Calculated properties

Q: What does r²SCAN+rVV10 give for Ni3AgAs3 (P21/m)?
A: The volume is 14.6 Å³ per atom.

Task: estimate the DFT-r2SCAN result for tetragonal SrZnO (P4/nmm).
Answer: volume 17.0 Å³ per atom

Q: What does DFT-HSE06 give for trigonal Al2IrO6 (P-31m)?
A: The theoretical least direct gap is 0.80 eV.

Q: What does r²SCAN+DMFT at 600 K with a fixed double counting, paramagnetic give for orthorhombic Mo2Mn4Zn5Al2B2 (Cmmm) (double counting: fixed, kelvin: 600)?
A: The paramagnet's gap by DMFT is 0.0 eV, the paramagnet's largest lasting local moment along one axis by DMFT is 3.12 μB and the largest instantaneous local moment along one axis by DMFT is 3.34 μB.

Q: What does r²SCAN+U give for Ni2Sc2O5 (P-1)?
A: The density is 5.21 g/cm³ and the energy above competing phases is 52 meV/atom.

Q: What does DFT-r2SCAN give for orthorhombic Y3V4Ni2 (Fddd)?
A: The lead of parallel spins over the best other order is -92 meV per magnetic atom.

Q: What does DFT-r2SCAN give for YInW2N6 (Pmmm)?
A: The density is 7.33 g/cm³, the energy above competing phases is 262 meV/atom, the cohesive energy is 5.63 eV/atom and the states at Fermi level is 0.14 per eV per atom.

Task: estimate the DFT-r2SCAN result for the (110) surface of CuBS2 (Pmc21).
Answer: ionization potential 5.33 eV